DFT results

Compound & Symmetry & System & Functional & Remark & Result \\
\hline
GdS & No. 225 & (110) surface, 5.9 Å slab & r²SCAN & not the ground state & E_vac − EF 3.18 eV \\
YAl2Si2 & No. 164 & - & PBEsol & - & N(EF) 0.320 states/eV per atom \\